Relaxed structures from a DFT study of interstitial Ag in MgZnO2 (Pmc21)

They can include metastable forms and reference structures, such as a clean host or a free molecule. Learned potentials proposed many of the starting structures, and made any amorphous part.

A periodic cell (AgMg40O80Zn40, charge +1), relaxed in r2SCAN:
161
Lattice="13.0582 0 0 6.5291 5.614 -10.3053 6.5291 11.228 5.1527" pbc="T T T"
Mg 16.323 4.648 -7.783
Zn 14.684 7.423 -7.832
Zn 17.957 7.424 -7.832
Mg 13.001 10.294 -7.812
Mg 19.643 10.295 -7.813
Mg 6.53 4.658 -7.742
Mg 9.794 4.677 -7.716
Mg 13.057 4.656 -7.74
Zn 8.16 7.493 -7.725
Zn 11.424 7.493 -7.724
Mg 9.793 10.266 -7.724
Mg 16.323 10.291 -7.588
O 14.598 9.313 -7.352
O 18.047 9.314 -7.351
O 16.321 6.521 -7.176
O 6.527 6.527 -7.138
O 9.792 6.547 -7.114
O 13.058 6.526 -7.138
O 11.42 9.375 -7.129
O 21.224 9.376 -7.131
O 13.073 12.135 -7.114
O 19.573 12.136 -7.115
O 22.853 12.135 -7.101
Zn 14.503 9.328 -5.425
Zn 18.148 9.333 -5.423
O 16.324 10.322 -5.426
Mg 16.323 12.256 -5.299
Zn 4.894 3.765 -5.17
Zn 14.7 3.764 -5.169
Mg 6.537 6.577 -5.166
Mg 13.052 6.574 -5.167
Mg 16.324 6.572 -5.216
Zn 21.209 14.975 -5.175
Zn 24.492 14.972 -5.177
Zn 8.146 3.807 -5.145
Zn 11.441 3.805 -5.144
Mg 9.794 6.586 -5.148
Zn 8.18 9.365 -5.147
Zn 11.409 9.364 -5.144
Mg 13.083 12.185 -5.139
Mg 19.565 12.187 -5.14
Mg 22.853 12.19 -5.128
Zn 14.702 14.966 -5.128
Zn 17.946 14.966 -5.13
O 16.325 4.728 -4.57
O 8.159 7.487 -4.558
O 11.43 7.485 -4.559
O 14.691 7.505 -4.587
O 17.957 7.508 -4.586
O 11.442 13.094 -4.576
O 21.206 13.095 -4.577
O 13.058 15.918 -4.565
O 19.587 15.92 -4.563
O 22.851 15.924 -4.616
O 6.507 4.728 -4.54
O 9.794 4.72 -4.524
O 13.083 4.725 -4.541
O 9.794 10.32 -4.539
O 13.069 10.303 -4.544
O 19.581 10.306 -4.543
O 14.722 13.075 -4.535
O 17.925 13.076 -4.535
O 16.324 15.928 -4.534
Ag 16.324 9.263 -3.59
Zn 4.87 1.89 -2.593
Zn 14.713 1.888 -2.592
Mg 6.532 4.664 -2.567
Mg 13.055 4.662 -2.568
Mg 16.322 4.671 -2.605
Zn 14.656 7.445 -2.554
Zn 17.99 7.447 -2.552
Zn 8.184 7.503 -2.567
Zn 11.405 7.5 -2.568
Mg 9.793 10.287 -2.575
Mg 13.092 10.279 -2.571
Mg 19.553 10.28 -2.57
Zn 11.443 13.099 -2.575
Zn 21.203 13.099 -2.577
Zn 8.097 1.934 -2.499
Zn 11.487 1.934 -2.499
Mg 9.793 4.691 -2.543
Zn 14.718 13.113 -2.544
Zn 17.924 13.113 -2.544
O 4.886 3.771 -2.008
O 14.701 3.77 -2.007
O 6.542 6.546 -1.987
O 13.047 6.544 -1.986
O 16.323 6.548 -1.971
O 8.145 9.395 -2.001
O 11.442 9.393 -2.002
O 13.079 12.148 -1.967
O 19.566 12.149 -1.968
O 9.793 12.16 -1.991
O 11.423 14.986 -2.011
O 14.688 15.005 -1.979
O 17.956 15.004 -1.978
O 21.224 14.986 -2.011
O 8.165 3.801 -1.942
O 11.421 3.802 -1.944
O 9.794 6.561 -1.926
O 14.697 9.364 -1.848
O 17.947 9.366 -1.847
O 16.321 12.297 -1.718
Mg 16.321 10.421 -1.45
Mg 9.794 0.946 -0.101
Mg 3.265 0.954 0.003
Mg 6.504 0.957 0.002
Mg 13.082 0.956 0.003
Zn 4.879 3.732 -0.025
Zn 14.707 3.731 -0.023
Mg 16.323 6.543 0.01
Mg 6.536 6.562 -0.024
Mg 13.052 6.562 -0.024
Zn 8.178 9.387 -0.02
Zn 11.408 9.389 -0.021
Mg 9.794 12.203 -0.017
Mg 13.046 12.227 0.007
Mg 19.599 12.226 0.006
Zn 8.184 3.771 0.066
Zn 11.403 3.773 0.062
Mg 9.794 6.583 0.07
Zn 14.541 9.281 0.189
Zn 18.1 9.283 0.191
Mg 16.322 12.407 0.303
O 8.17 1.836 0.497
O 11.418 1.838 0.497
O 6.498 4.706 0.545
O 13.089 4.707 0.544
O 16.321 10.351 0.526
O 1.641 1.865 0.597
O 4.888 1.867 0.597
O 3.264 4.687 0.612
O 14.692 7.426 0.628
O 17.954 7.426 0.627
O 8.129 7.513 0.553
O 11.459 7.515 0.553
O 9.793 10.334 0.603
O 13.021 10.361 0.643
O 19.623 10.361 0.644
O 11.409 13.116 0.574
O 21.237 13.115 0.575
O 9.794 4.719 0.677
O 14.609 13.179 0.666
O 18.036 13.178 0.667
Zn 8.12 7.529 2.535
Zn 11.465 7.531 2.536
Mg 16.321 10.271 2.548
Zn 4.902 7.454 2.635
Zn 14.688 7.455 2.636
Mg 6.555 10.31 2.618
Mg 9.793 10.279 2.582
Mg 13.031 10.311 2.617
O 9.793 6.656 3.031
O 14.685 9.373 3.112
O 17.958 9.373 3.11
O 16.321 12.163 3.052
O 8.161 9.384 3.189
O 11.425 9.386 3.188
O 9.792 12.15 3.183
O 13.021 12.171 3.195
O 19.62 12.17 3.196

A periodic cell (AgMg40O80Zn40, charge +3, atomic moments summing to 1.9 μB), relaxed in r2SCAN:
161
Lattice="13.0582 0 0 6.5291 5.614 -10.3053 6.5291 11.228 5.1527" pbc="T T T"
Ag 14.406 5.699 -8.573
Mg 9.781 10.271 -7.768
Mg 19.582 10.275 -7.794
Mg 6.576 4.66 -7.745
Mg 9.79 4.655 -7.747
Zn 8.158 7.489 -7.74
Zn 11.409 7.491 -7.732
Zn 17.962 7.496 -7.748
Mg 13.031 10.317 -7.716
Mg 16.338 10.311 -7.728
Mg 16.488 4.571 -7.632
O 11.419 9.365 -7.159
O 17.95 9.363 -7.167
O 21.206 9.37 -7.182
O 19.595 12.142 -7.168
O 22.838 12.145 -7.165
O 6.513 6.528 -7.142
O 9.795 6.524 -7.136
O 16.293 6.495 -7.087
O 14.685 9.508 -7.059
O 13.038 12.18 -7.116
O 16.344 12.181 -7.142
O 13.022 6.549 -6.921
Zn 14.694 7.649 -6.92
Mg 12.93 4.576 -6.723
Zn 21.247 14.881 -5.344
Zn 8.135 3.752 -5.173
Mg 6.553 6.581 -5.163
Mg 9.758 6.588 -5.162
Zn 8.146 9.378 -5.192
Zn 11.386 9.388 -5.174
Zn 17.986 9.382 -5.174
Mg 16.343 12.233 -5.163
Mg 19.587 12.195 -5.196
Mg 22.843 12.186 -5.188
Zn 14.686 14.973 -5.155
Zn 17.941 14.982 -5.177
Zn 24.5 14.969 -5.175
Zn 4.989 3.721 -5.127
Mg 16.413 6.54 -5.053
Mg 13.039 12.222 -5.146
Zn 11.173 3.608 -5.016
Zn 14.827 3.666 -5.01
Zn 14.694 9.559 -5.009
O 19.624 15.999 -4.899
Mg 13.017 6.628 -4.799
O 13.035 4.627 -4.696
O 14.744 7.534 -4.696
O 8.154 7.508 -4.568
O 18 7.504 -4.574
O 9.769 10.332 -4.577
O 19.597 10.343 -4.569
O 11.393 13.122 -4.565
O 14.689 13.098 -4.564
O 17.983 13.134 -4.575
O 21.217 13.113 -4.59
O 13.038 15.929 -4.559
O 16.333 15.924 -4.561
O 6.548 4.721 -4.519
O 9.726 4.738 -4.485
O 16.385 4.673 -4.529
O 11.352 7.524 -4.547
O 12.999 10.35 -4.529
O 16.383 10.364 -4.546
O 22.806 15.943 -4.502
Zn 4.826 1.882 -2.669
Zn 11.44 1.819 -2.571
Zn 14.695 1.816 -2.559
Zn 8.193 1.87 -2.645
Mg 13.037 4.576 -2.643
Zn 8.149 7.501 -2.58
Zn 11.325 7.522 -2.559
Zn 14.748 7.503 -2.589
Zn 18.019 7.497 -2.582
Mg 9.77 10.294 -2.61
Mg 13.034 10.285 -2.553
Mg 16.36 10.282 -2.576
Mg 19.606 10.296 -2.602
Zn 11.453 13.054 -2.573
Zn 14.699 13.096 -2.566
Zn 17.952 13.081 -2.595
Zn 21.202 13.123 -2.618
Mg 6.544 4.649 -2.549
Mg 16.355 4.636 -2.542
Mg 9.752 4.665 -2.517
O 13.056 6.513 -2.217
O 14.689 3.732 -2.06
O 14.697 9.368 -2.077
O 4.92 3.72 -1.979
O 11.4 3.721 -2.029
O 6.546 6.517 -1.956
O 16.351 6.532 -2.046
O 8.162 9.378 -1.988
O 11.395 9.385 -2.001
O 17.987 9.371 -2.017
O 13.075 12.145 -1.963
O 16.331 12.142 -1.996
O 9.766 12.179 -2.011
O 19.602 12.179 -1.984
O 11.538 14.931 -1.955
O 14.706 14.985 -1.994
O 21.228 15.066 -1.974
O 8.151 3.704 -1.931
O 9.764 6.53 -1.939
O 17.838 14.912 -1.872
Mg 6.396 1.062 -0.315
Mg 13.047 6.548 -0.155
Mg 9.844 0.963 -0.117
Mg 16.341 6.564 -0.055
Zn 14.691 9.333 -0.066
Mg 3.249 0.961 0.007
Mg 13.061 0.962 0
Zn 11.413 3.741 -0.021
Zn 14.684 3.739 -0.045
Zn 4.894 3.752 0.008
Mg 6.537 6.564 0.012
Mg 9.777 6.558 0.027
Zn 8.163 9.339 -0.003
Zn 11.405 9.34 -0.019
Zn 17.988 9.334 -0.041
Mg 9.788 12.137 -0.044
Mg 16.314 12.139 -0.038
Mg 19.588 12.144 -0.015
Mg 13.065 12.171 0.019
Zn 8.139 3.728 0.051
O 8.103 1.768 0.387
O 13.045 4.701 0.521
O 11.447 7.447 0.53
O 14.674 7.436 0.463
O 13.062 10.269 0.523
O 16.326 10.265 0.512
O 11.396 13.072 0.524
O 14.716 13.101 0.536
O 1.625 1.871 0.576
O 4.892 1.86 0.596
O 11.412 1.854 0.575
O 3.254 4.695 0.555
O 6.529 4.684 0.622
O 9.773 4.664 0.604
O 8.158 7.47 0.611
O 17.953 7.464 0.574
O 9.794 10.29 0.604
O 19.592 10.288 0.605
O 17.95 13.004 0.602
O 21.223 13.042 0.585
Zn 14.685 7.429 2.453
Zn 11.451 7.475 2.519
Mg 13.068 10.24 2.492
Mg 16.337 10.246 2.465
Zn 4.879 7.488 2.559
Zn 8.154 7.494 2.593
Mg 6.529 10.255 2.572
Mg 9.794 10.262 2.573
O 13.03 12.153 2.93
O 14.716 9.326 3.028
O 11.444 9.355 3.145
O 16.323 12.099 3.104
O 8.162 9.373 3.175
O 17.935 9.373 3.168
O 9.803 12.131 3.19
O 19.591 12.124 3.186

A periodic cell (AgMg40O80Zn40, charge +1), relaxed in r2SCAN:
161
Lattice="13.0582 0 0 6.5291 5.614 -10.3053 6.5291 11.228 5.1527" pbc="T T T"
Mg 16.305 4.623 -7.753
Mg 9.793 10.304 -7.756
Mg 6.55 4.689 -7.69
Mg 9.789 4.66 -7.721
Mg 13.016 4.697 -7.665
Zn 8.186 7.499 -7.749
Zn 11.403 7.506 -7.742
Zn 14.636 7.528 -7.676
Zn 18.007 7.521 -7.676
Mg 13.048 10.282 -7.742
Mg 16.32 10.293 -7.709
Mg 19.59 10.274 -7.747
O 16.319 6.523 -7.257
O 11.41 9.385 -7.162
O 21.232 9.379 -7.174
O 19.592 12.148 -7.178
O 13.033 12.17 -7.176
O 6.563 6.549 -7.121
O 9.794 6.531 -7.123
O 13.024 6.558 -7.102
O 14.683 9.402 -7.128
O 17.954 9.393 -7.135
O 16.325 12.154 -7.081
O 22.848 12.179 -7.128
Mg 16.317 6.548 -5.254
Zn 4.902 3.734 -5.178
Zn 14.673 3.733 -5.169
Mg 6.55 6.565 -5.159
Mg 9.791 6.571 -5.152
Zn 8.177 9.339 -5.192
Zn 11.41 9.346 -5.176
Mg 19.585 12.148 -5.223
Mg 13.042 12.16 -5.215
Mg 22.844 12.155 -5.155
Zn 14.728 14.994 -5.171
Zn 17.918 14.997 -5.185
Zn 8.153 3.748 -5.132
Zn 11.411 3.75 -5.129
Mg 13.034 6.574 -5.14
Zn 14.703 9.366 -5.122
Zn 17.934 9.362 -5.13
Mg 16.321 12.179 -5.076
Zn 24.65 14.894 -4.957
Zn 20.962 14.843 -4.928
O 17.944 7.436 -4.662
O 6.52 4.689 -4.562
O 13.05 4.687 -4.559
O 16.316 4.683 -4.616
O 14.7 7.444 -4.646
O 8.165 7.475 -4.562
O 11.412 7.478 -4.556
O 13.034 10.312 -4.601
O 19.606 10.3 -4.62
O 14.638 13.115 -4.645
O 18.002 13.118 -4.639
O 22.825 15.889 -4.612
O 9.784 4.699 -4.539
O 9.789 10.296 -4.549
O 16.321 10.3 -4.51
O 11.421 13.036 -4.533
O 21.204 13.001 -4.508
O 16.321 15.95 -4.541
O 13.112 15.971 -4.512
O 19.504 15.982 -4.478
Zn 14.685 7.443 -2.66
Zn 17.96 7.407 -2.683
Mg 19.627 10.277 -2.668
Zn 14.601 13.146 -2.677
Zn 18.024 13.146 -2.669
Zn 8.2 1.834 -2.563
Zn 4.914 1.866 -2.588
Zn 14.698 1.874 -2.587
Mg 6.536 4.638 -2.583
Mg 9.783 4.674 -2.568
Mg 13.058 4.664 -2.58
Mg 16.321 4.651 -2.628
Zn 8.153 7.49 -2.576
Zn 11.419 7.493 -2.569
Mg 9.79 10.258 -2.578
Mg 13.024 10.272 -2.64
Zn 11.431 1.909 -2.513
Mg 16.317 10.276 -2.472
Zn 21.205 13.045 -2.514
Zn 11.424 13.054 -2.529
O 16.311 12.275 -2.265
O 18.033 9.299 -2.196
O 14.615 9.312 -2.139
O 4.89 3.748 -2.019
O 8.17 3.726 -1.995
O 11.419 3.769 -1.983
O 14.692 3.752 -2.016
O 6.531 6.51 -1.986
O 9.785 6.54 -1.969
O 13.053 6.527 -1.988
O 16.323 6.518 -2.018
O 8.158 9.372 -1.984
O 11.418 9.374 -1.984
O 9.789 12.128 -1.952
O 13.068 12.128 -1.968
O 19.557 12.118 -1.964
O 11.428 14.975 -2.043
O 14.687 14.983 -1.971
O 17.942 14.98 -1.959
O 21.191 14.965 -2.033
Zn 18.069 9.245 -0.267
O 16.31 10.364 -0.291
Mg 16.273 12.362 -0.332
Zn 14.634 9.338 -0.149
Mg 3.271 0.974 -0.018
Mg 6.512 0.989 0
Mg 13.079 0.991 0.004
Zn 4.883 3.766 -0.025
Zn 8.154 3.767 -0.002
Zn 11.434 3.797 0.019
Zn 14.702 3.767 -0.018
Mg 6.532 6.565 -0.009
Mg 9.793 6.583 0
Mg 13.063 6.591 -0.011
Mg 16.316 6.59 -0.05
Zn 8.175 9.354 0
Zn 11.434 9.36 0.001
Mg 9.794 12.178 0.016
Mg 13.079 12.167 0.006
Mg 19.562 12.168 0.001
Mg 9.8 1.078 0.259
O 1.652 1.886 0.568
O 4.883 1.889 0.574
O 8.108 1.905 0.635
O 11.487 1.919 0.628
O 3.266 4.733 0.58
O 6.517 4.704 0.589
O 9.786 4.71 0.613
O 13.077 4.72 0.585
O 8.156 7.479 0.591
O 11.426 7.483 0.589
O 14.703 7.515 0.568
O 17.95 7.496 0.564
O 9.795 10.309 0.598
O 13.085 10.296 0.606
O 19.561 10.282 0.616
O 11.439 13.083 0.568
O 14.717 13.079 0.591
O 17.898 13.067 0.59
O 21.2 13.077 0.569
Ag 17.149 10.796 1.596
Zn 4.877 7.51 2.548
Zn 14.685 7.501 2.546
Zn 8.182 7.47 2.586
Zn 11.41 7.487 2.584
Mg 6.576 10.248 2.615
Mg 9.808 10.28 2.558
Mg 13.071 10.262 2.572
O 11.427 9.382 3.147
O 8.193 9.366 3.158
O 9.799 12.149 3.158
O 13.077 12.135 3.177
O 19.585 12.139 3.176
O 14.579 9.299 3.349
O 17.965 9.375 3.301
O 16.33 12.132 3.387
Mg 16.208 10.174 3.735

A periodic cell (AgMg40O80Zn40, charge +1), relaxed in r2SCAN:
161
Lattice="13.0582 0 0 6.5291 5.614 -10.3053 6.5291 11.228 5.1527" pbc="T T T"
Mg 9.798 4.647 -7.756
Mg 16.317 4.645 -7.755
Mg 13.057 4.674 -7.757
Zn 11.443 7.493 -7.756
Zn 14.684 7.485 -7.753
Mg 19.589 10.264 -7.756
Mg 6.527 4.678 -7.708
Zn 8.15 7.477 -7.718
Zn 17.962 7.48 -7.721
Mg 9.834 10.243 -7.727
Mg 16.285 10.245 -7.729
O 9.813 6.527 -7.19
O 16.311 6.52 -7.187
O 17.949 9.383 -7.173
O 21.23 9.382 -7.173
O 19.583 12.134 -7.154
O 6.527 6.544 -7.086
O 13.059 6.541 -7.122
O 16.292 12.126 -7.138
O 22.871 12.126 -7.138
O 11.386 9.309 -6.961
O 14.769 9.286 -6.941
O 13.048 12.083 -6.886
Mg 13.089 10.069 -6.502
Zn 11.435 3.712 -5.187
Zn 14.677 3.712 -5.188
Mg 9.805 6.52 -5.234
Mg 13.059 6.519 -5.15
Mg 16.314 6.517 -5.232
Zn 8.129 9.385 -5.201
Zn 17.983 9.387 -5.201
Mg 16.333 12.207 -5.16
Mg 19.585 12.19 -5.18
Mg 22.835 12.205 -5.16
Zn 14.688 14.994 -5.155
Zn 17.968 14.986 -5.181
Zn 21.204 14.987 -5.179
Zn 24.479 14.999 -5.151
Zn 4.914 3.736 -5.128
Zn 8.142 3.738 -5.13
Mg 6.528 6.565 -5.074
Zn 11.2 9.233 -4.933
Zn 14.939 9.217 -4.911
Mg 13.052 12.26 -4.853
O 8.223 7.501 -4.673
O 17.894 7.503 -4.671
O 9.81 4.677 -4.609
O 13.057 4.66 -4.551
O 16.304 4.675 -4.612
O 13.066 10.235 -4.572
O 19.587 10.324 -4.555
O 17.967 13.104 -4.592
O 21.203 13.104 -4.594
O 16.333 15.925 -4.577
O 22.836 15.931 -4.577
O 19.585 15.953 -4.574
O 6.528 4.677 -4.531
O 11.419 7.381 -4.518
O 14.7 7.369 -4.506
O 9.724 10.356 -4.49
O 16.398 10.362 -4.48
O 11.369 13.128 -4.53
O 14.738 13.125 -4.53
O 13.056 15.929 -4.541
Zn 4.892 1.796 -2.668
Zn 8.157 1.803 -2.663
Mg 9.823 4.641 -2.651
Mg 16.287 4.644 -2.656
Zn 8.261 7.524 -2.713
Zn 17.858 7.524 -2.71
Zn 11.426 1.865 -2.564
Zn 14.693 1.865 -2.564
Mg 13.057 4.626 -2.579
Mg 13.06 10.206 -2.575
Mg 19.588 10.26 -2.584
Zn 17.98 13.101 -2.604
Zn 21.193 13.102 -2.606
Mg 6.527 4.645 -2.504
Zn 11.416 7.411 -2.523
Zn 14.698 7.408 -2.511
Mg 9.759 10.295 -2.523
Mg 16.359 10.3 -2.514
Zn 11.365 13.128 -2.533
Zn 14.742 13.132 -2.534
O 6.531 6.651 -2.353
O 4.824 3.677 -2.169
O 8.226 3.68 -2.152
O 13.056 12.12 -2.118
O 11.425 3.748 -1.986
O 14.691 3.748 -1.983
O 9.765 6.494 -1.97
O 16.354 6.493 -1.968
O 8.152 9.348 -1.974
O 11.4 9.332 -2.035
O 14.719 9.332 -2.032
O 17.966 9.348 -1.972
O 19.587 12.129 -1.978
O 9.756 12.156 -1.959
O 16.354 12.161 -1.956
O 11.423 14.997 -1.984
O 14.691 15.001 -1.984
O 17.966 14.978 -2.02
O 21.206 14.978 -2.021
O 13.055 6.496 -1.95
Mg 6.541 6.827 -0.443
O 6.523 4.764 -0.323
Zn 4.814 3.686 -0.202
Zn 8.226 3.701 -0.176
Mg 6.529 0.97 -0.052
Mg 13.058 12.15 -0.107
Mg 3.269 0.958 -0.006
Mg 9.786 0.966 -0.006
Mg 13.058 0.964 0.007
Zn 11.42 3.744 0
Zn 14.699 3.742 0.003
Mg 9.756 6.542 0.002
Mg 13.057 6.549 0.018
Mg 16.363 6.544 0.001
Zn 11.409 9.326 -0.021
Zn 14.708 9.329 -0.017
Zn 8.165 9.37 0.016
Zn 17.959 9.375 0.016
Mg 9.773 12.178 0.004
Mg 16.341 12.182 0.007
Mg 19.588 12.182 -0.006
O 13.058 10.281 0.524
O 11.439 13.042 0.5
O 14.674 13.045 0.503
O 1.639 1.862 0.589
O 4.911 1.892 0.565
O 8.144 1.894 0.569
O 11.42 1.863 0.587
O 3.309 4.672 0.605
O 9.751 4.671 0.605
O 13.059 4.681 0.591
O 11.402 7.446 0.567
O 14.715 7.446 0.565
O 8.108 7.466 0.567
O 18.014 7.469 0.566
O 9.798 10.298 0.592
O 16.322 10.299 0.593
O 19.591 10.313 0.608
O 17.964 13.077 0.598
O 21.212 13.078 0.597
Ag 6.391 5.374 1.603
Mg 13.056 10.246 2.515
Zn 4.887 7.496 2.601
Zn 8.143 7.472 2.588
Zn 11.41 7.459 2.566
Zn 14.695 7.459 2.564
Mg 6.53 10.285 2.578
Mg 9.788 10.251 2.574
Mg 16.32 10.261 2.574
O 11.428 9.345 3.129
O 14.685 9.345 3.128
O 13.055 12.111 3.133
O 8.146 9.341 3.152
O 17.964 9.356 3.155
O 9.79 12.118 3.168
O 16.322 12.126 3.168
O 19.588 12.144 3.19

A periodic cell (AgMg16O32Zn16, charge +2, atomic moments summing to 0.9 μB), relaxed in r2SCAN with forces of up to 0.15 eV/Å left:
65
Lattice="-6.5291 5.614 5.1527 -6.5291 5.614 -5.1527 -6.5291 -5.614 5.1527" pbc="T T T"
Mg -6.567 4.632 -2.556
O -8.256 3.79 -1.979
O -4.912 3.788 -1.969
O -9.83 6.484 -1.984
Mg -6.536 1.144 -0.159
Mg -9.797 0.946 -0.001
Mg -3.29 1.095 -0.001
Zn -8.185 3.782 0.011
Zn -4.925 3.778 0.008
Mg -9.799 6.567 0.005
Zn -11.419 9.393 -0.002
Mg -13.096 6.636 0.103
O -11.422 7.502 0.535
O -8.178 1.883 0.592
O -4.938 1.9 0.634
O -6.552 4.703 0.602
O -13.035 10.332 0.634
O -11.432 1.805 0.693
O -13.082 4.735 0.814
O -9.69 4.783 0.838
Zn -11.125 3.61 1.102
Mg -6.75 -0.797 2.021
Mg -3.229 -0.9 2.348
O -4.986 -1.809 2.36
Zn -14.737 1.849 2.547
Zn -11.413 7.555 2.506
Mg -9.796 -0.977 2.606
Zn -8.155 1.887 2.578
Zn -4.916 1.878 2.625
Mg -6.5 4.675 2.562
Zn -14.772 7.534 2.562
Zn -11.462 1.666 2.78
Mg -13.104 4.716 2.889
Mg -9.656 4.794 2.904
O -8.05 -1.784 3.147
O -14.771 3.727 3.079
O -11.361 3.725 3.084
O -13.08 6.67 3.06
O -6.525 0.81 3.198
O -13.152 0.885 3.194
O -9.738 0.896 3.168
O -8.069 3.724 3.185
O -4.896 3.76 3.171
O -16.379 6.557 3.174
O -9.79 6.699 3.206
Ag -5.681 -1.41 4.195
Zn -14.838 3.689 5.019
Mg -13.126 0.938 5.147
Mg -9.776 0.952 5.122
Mg -6.535 -4.655 5.155
Zn -8.209 -1.845 5.216
Zn -11.399 3.737 5.197
Zn -8.068 3.748 5.15
O -13.119 4.781 5.25
O -9.741 4.772 5.5
O -11.449 1.823 5.578
O -8.147 -3.715 5.721
O -9.814 -0.897 5.727
O -14.708 1.897 5.743
O -8.21 1.902 5.74
O -16.307 4.706 5.79
Zn -11.443 1.797 7.578
Mg -9.834 -0.932 7.688
Zn -14.667 1.929 7.723
O -13.049 0.953 8.321

A periodic cell (AgMg16O32Zn16, charge +1), relaxed in r2SCAN with forces of up to 0.19 eV/Å left:
65
Lattice="-6.5291 5.614 5.1527 -6.5291 5.614 -5.1527 -6.5291 -5.614 5.1527" pbc="T T T"
Mg -9.794 4.666 -2.557
Mg -6.602 4.713 -2.598
O -4.989 3.709 -2.219
O -8.171 3.787 -1.961
O -9.794 6.542 -1.972
Zn -5.061 3.72 -0.258
Mg -6.522 0.989 -0.015
Mg -3.265 0.965 0.029
Zn -11.437 3.802 0.013
Zn -8.152 3.803 0.014
Mg -9.794 6.547 -0.002
Mg -13.107 6.564 0.065
Zn -11.536 9.294 0.283
Mg -9.794 1.168 0.427
O -4.895 1.912 0.602
O -13.107 4.694 0.636
O -9.795 4.697 0.639
O -6.482 4.694 0.637
O -11.433 7.401 0.601
O -13.111 10.37 0.61
O -11.536 1.957 0.652
O -8.052 1.958 0.651
Mg -6.457 -0.902 2.554
Zn -4.917 1.864 2.649
Zn -11.534 1.968 2.615
Zn -8.054 1.968 2.615
Mg -13.13 4.662 2.618
Mg -9.793 4.656 2.608
Mg -6.457 4.663 2.619
Zn -11.438 7.389 2.582
Zn -14.75 7.504 2.629
Mg -9.795 -0.932 2.745
Zn -14.671 1.865 2.65
O -8.072 -1.904 2.932
O -9.794 1.067 2.932
O -4.888 -1.827 3.191
O -13.065 0.926 3.25
O -6.523 0.925 3.248
O -11.461 3.823 3.207
O -8.127 3.823 3.207
O -13.105 6.537 3.178
O -9.794 6.528 3.221
O -14.725 3.757 3.351
O -4.863 3.756 3.351
O -16.324 6.704 3.502
Mg -16.323 4.83 3.793
Zn -7.998 -1.895 4.893
O -9.794 -0.878 4.861
Mg -9.794 1.057 4.968
Mg -6.537 -4.625 5.139
Mg -13.011 0.95 5.219
Zn -11.401 3.763 5.184
Zn -8.187 3.764 5.184
Zn -14.583 3.683 5.439
O -8.164 -3.701 5.755
O -14.685 1.788 5.753
O -11.379 1.874 5.772
O -8.209 1.875 5.772
O -16.324 4.742 5.77
O -9.794 4.725 5.789
O -13.005 4.756 5.762
Ag -9.793 -1.883 6.741
Zn -14.679 1.775 7.735
Zn -11.368 1.89 7.781
O -13.013 0.923 8.333

A periodic cell (AgMg16O32Zn16, charge +3, net moment 2 μB), relaxed in HSE06:
65
Lattice="-6.5291 5.614 5.1527 -6.5291 5.614 -5.1527 -6.5291 -5.614 5.1527" pbc="T T T"
Mg -6.466 4.654 -2.543
Mg -9.598 4.581 -2.447
O -4.849 3.717 -1.982
O -8.026 3.676 -1.942
O -9.818 6.489 -1.946
Mg -6.619 1.041 -0.454
Mg -3.171 0.928 -0.187
Mg -13.042 0.96 0.007
Mg -9.741 0.958 0.016
Zn -8.044 3.707 0.043
Zn -4.898 3.731 0.023
Zn -11.272 3.662 0.068
Mg -9.674 6.532 0.09
Zn -11.394 9.551 0.127
O -4.925 1.72 0.287
O -13.056 4.599 0.406
Mg -13.054 6.595 0.402
O -11.342 7.538 0.428
O -9.704 4.652 0.54
O -11.393 1.824 0.568
O -8.077 1.825 0.553
O -6.474 4.697 0.629
O -13.091 10.327 0.646
Ag -5.111 0.094 1.679
Zn -11.387 1.781 2.55
Zn -8.12 1.851 2.535
Mg -13.023 4.544 2.456
Mg -9.725 4.601 2.499
Zn -14.776 7.508 2.479
Zn -11.299 7.512 2.507
Mg -9.747 -0.963 2.595
Zn -14.672 1.832 2.603
Mg -16.305 4.719 2.622
Mg -6.505 4.711 2.59
O -13.032 6.513 2.719
O -11.366 3.701 3.02
O -9.729 6.482 3.02
O -4.874 -1.759 3.112
O -14.668 3.744 3.134
O -13.038 0.907 3.185
O -9.733 0.904 3.156
O -6.462 0.895 3.234
O -8.114 3.733 3.154
O -16.313 6.592 3.199
O -8.25 -1.955 3.293
O -4.878 3.895 3.268
Zn -4.849 2.043 3.402
Mg -6.634 -1.044 3.538
Zn -11.356 3.61 4.96
Mg -13.004 0.941 5.148
Mg -9.791 0.922 5.114
Zn -14.673 3.745 5.131
Zn -8.11 3.747 5.105
Zn -8.354 -1.997 5.294
O -12.948 4.79 5.371
O -14.607 1.897 5.711
O -11.388 1.862 5.726
O -8.21 1.903 5.677
O -8.174 -3.835 5.783
O -9.842 -0.918 5.815
O -16.232 4.715 5.787
O -9.878 4.737 5.815
Zn -14.613 1.878 7.68
Zn -11.419 1.888 7.696
O -13.021 0.966 8.345
